When the Y–Zr complex (YHf–ZrHf) in m-HfO2 (charge 0, spin 1/2, about C1 symmetry, nucleus: Zr with 7 O at 1.99 to 2.26 Å, part of the defect, 3.72 Å from the atom with the most spin) is calculated with HSE06, the local spin population from Voronoi analysis is -0.001 electrons and the N_d↑ − N_d↓ in the atom's PAW sphere is -0.001 electrons.